Calculated properties

compound & symmetry & theory & elastic shear modulus [GPa] & elastic modulus (E) [GPa] \\
\hline
Ca2Zr3O8 & C2/m, No. 12 & r2SCAN meta-GGA & 52 & 136 \\
B2 RuGa & - & r2SCAN meta-GGA & 103 & 269 \\
Ni7Ir3 & C2/m, No. 12 & r2SCAN meta-GGA & 108 & 282 \\
Li2Ca2MgSn2Te6 & R-3m, No. 166 & r2SCAN meta-GGA & 23 & 57 \\
Mn4Al5Pb & P4/nmm & r2SCAN meta-GGA & 44 & 107 \\
PtTi15O32 & C2 & r2SCAN meta-GGA & 95 & 251 \\
TaNiPd2 & I4/mmm & DFT-LDA & 108 & 284 \\
Cs6W2O9 & I4/m, No. 87 & r2SCAN meta-GGA & 9 & 23 \\
LiZn2BS4 & I-42m, No. 121 & r2SCAN meta-GGA & 38 & 98 \\
MgIn2(P2S6)2 & P2, No. 3 & r2SCAN+rVV10 & 17 & 43 \\
CoFe7Si4O16 & Pc, No. 7 & r2SCAN+U & 49 & 132 \\
Ti13Mo6N21 & P-31m, No. 162 & r2SCAN meta-GGA & 177 & 437 \\
Ba6Zr4O13 & P4/mmm, No. 123 & r2SCAN meta-GGA & 67 & 165 \\
Ba5VMo4O20 & P-1, No. 2 & r2SCAN+U & 25 & 65 \\
Ge3Se5 & Pmmn & r2SCAN meta-GGA & 14 & 36 \\
Ba4Zr3TiO12 & P4/mmm, No. 123 & r2SCAN meta-GGA & 104 & 258 \\
Ta7PtB8 & Pmmm, No. 47 & r2SCAN meta-GGA & 206 & 502 \\
Y4ScSi3 & I4/mcm, No. 140 & r2SCAN meta-GGA & 43 & 108 \\
ZnTiN2 & Cm & r2SCAN+rVV10 & 58 & 157 \\
Li2ZnMn3O8 & P213, No. 198 & r2SCAN meta-GGA & 71 & 183 \\
Sc6WN8 & Fm-3m, No. 225 & r2SCAN meta-GGA & 150 & 359 \\
Li5AlH2F6 & P4332, No. 212 & r2SCAN meta-GGA & 30 & 75 \\
Mn2WSi & Fm-3m & r2SCAN+rVV10 & 162 & 412 \\
PdGeTe3 & R-3m, No. 166 & r2SCAN+rVV10 & 22 & 55 \\